First-principles data

compound & space group & system & method & remark & result \\
\hline
indium(III) phosphide (InP) & - & antimony-on-indium substitution, net spin 0 μB at charge +2 and 1 μB at charge +1 & r²SCAN + one-dimensional multiphonon theory with HSE06 coupling & other routes probably dominate; depends on where the coupling is taken; such values missed their lab check badly, and real capture can be far faster & direct non-radiative multiphonon capture cross-section for holes at 300 K, defect initially in charge state +1 6.2e-19 cm² \\
surface reaction CHCHC_ads → CHC_ads + CH_ads over Ir(100) & - & - & r²SCAN+rVV10//rev-vdW-DF2 & not checked against measurements & reaction energy E_rxn, non-interacting separate adsorbates -0.90 eV \\
cubic Y2O3 & Ia-3 & N on O's site next to a vacancy of Y, charge -3, spin 1/2, on the Y site with 6 O at a mean 2.28 Å, about C1 symmetry, nucleus: O with 4 Y at 2.23 to 2.43 Å, 2.87 Å from the atom with the most spin & r²SCAN on HSE06 geometries & - & ¹⁷O quadrupole coupling constant 0.72 MHz; Voronoi spin population of the atom 0.019 electrons \\
rearranged form of bare β-Ga2O3(010), then modified (O replaced by 2 Cl: 0.7 per nm²) & - & recoil ejection of GaCl from the surface, kick along the outward normal to the group GaCl as a whole with ligands that it shared with its neighbours, which has 3 Ga-O and 1 Cl-Ga bonds to the surface and whose Ga lies 0.93 Å below the highest atom, 1.37 nm² cell at 0 K, one trajectory after a recoil of 10.31 eV & r²SCAN molecular dynamics & - & potential energy change at 13.49 fs 1.51 eV; potential energy change at 26.52 fs 3.21 eV; potential energy change at 42.05 fs 4.27 eV; potential energy change at 62.44 fs 5.20 eV; potential energy change at 85.98 fs 6.08 eV; potential energy change at 112.21 fs 6.69 eV \\
tetragonal Al2SbAs & #115 & nitrogen interstitial defect, an ordered alloy & r²SCAN+rVV10 with HSE06 band edges & a lower state may be missing; spin-orbit coupling matters here, and is left out & (+1/0) CTL above the VBM 0.35 eV; (+1/0) CTL below the CBM 0.98 eV; (0/-2) CTL above the VBM 0.93 eV; (0/-2) CTL below the CBM 0.40 eV \\
reaction Ti(N(CH3)2)4* → Ti(CH3NCH2)(N(CH3)2)3* + H* on Si-terminated C54-TiSi2(111) precovered with 8.8 Cl per nm² & - & 1.82 nm² cell & r²SCAN+rVV10//rev-vdW-DF2 & the same calculation in rev-vdW-DF2 missed its lab check on clean surfaces' barriers; the surface itself rearranges; an adsorbed state may be short-lived; only a state on top of the layer, and a chemisorbed one may have been missed; the layer has a lower arrangement that the search missed; the layer rearranges into a higher form than its reference, and a lower one may exist; may include a further rebuilding of the surface & activation energy (Ea) relative to the adsorbed reactant state 1.29 eV \\
cubic purple gold (AuAl2) & #225 & cadmium-on-gold substitution, rich limits set by the pure elements or spontaneous vacancies, ignoring other compounds & RPBE on r²SCAN geometries & not checked against measurements & dissolution energy of Cd from bulk Cd (Au-rich) 2.22 eV; dissolution energy of Cd from bulk Cd (Al-rich) 0.96 eV \\
cubic tantalum monocarbide (TaC) & #225 & free-standing (110) slab, 1.74 nm thick,, 11 atomic layers, 300 K, current along [1-10], by projection on atomic spheres & r2SCAN & - & ballistic conductance projected onto layer 1 from the top (Ta + C), normalized to the total 15.0 %; ballistic conductance projected onto layer 2 from the top (Ta + C), normalized to the total 7.2 %; ballistic conductance projected onto layer 3 from the top (Ta + C), normalized to the total 7.0 %; ballistic conductance projected onto layer 4 from the top (Ta + C), normalized to the total 9.3 %; ballistic conductance projected onto layer 5 from the top (Ta + C), normalized to the total 8.0 %; ballistic conductance projected onto layer 6 from the top (Ta + C), normalized to the total 6.8 % \\
OH-terminated α-cristobalite SiO2(101) with 4.9 single Si-OH groups per nm² & - & band of the antisymmetric N-C stretch of CH3 bonded to N (mixed with the rock of CH3 bonded to C; 2 modes per cell) at the reacting site after the step O-H* + Mo(NtBu)2(NMe2)2 → O-Mo(NtBu)2(NMe2)* + HNMe2, 1.6 nm² cell & r²SCAN+rVV10 & not checked against measurements; the product may have lower forms & surface-normal component of the infrared intensity per cell 1.2 km/mol \\
amorphous InGaO_x (In/Ga = 1/5) & - & O atom (bonded to 3 Ga; to 1 In and 2 Ga without the defect; 1.62 Å from the defect) at interstitial H (charge -1; as a hydroxyl; nearest metals Ga at 2.6 Å, In at 2.7 Å, Ga at 2.8 Å, Ga at 2.9 Å and Ga at 3.2 Å) & LAK on r²SCAN geometries & such values missed their lab check; a learned potential made the glass; metals trap two of the electrons, and in HSE06 such forms are almost never as stable as charge +1; includes a lasting rearrangement of the glass & NQCC C_Q for ¹⁷O -3.35 MHz \\
bixbyite indium(III) oxide & - & lithium-on-indium substitution, charge 0, C2 symmetry, local vibrational mode: the highest of 3, mainly a stretch of O-O & HSE06 at r²SCAN's lattice & its lab check passed, but had no case like this & harmonic vibrational frequency (80-site supercell, single k-point) 896 cm^-1 \\
bimolecular gas-phase insertion step SiF2 + SiF4 → SiF3SiF3 & - & - & ωB97M-V//ωB97X-D3(BJ) & - & ΔH_rxn at 298 K -98.1 kJ mol⁻¹; reaction Gibbs energy ΔrG at 100 °C and 1 bar -39.1 kJ mol⁻¹; reaction Gibbs energy ΔrG at 200 °C and 1 bar -22.7 kJ mol⁻¹; reaction Gibbs energy ΔrG at 300 °C and 1 bar -6.4 kJ mol⁻¹; reaction Gibbs energy ΔrG at 400 °C and 1 bar 9.8 kJ mol⁻¹ \\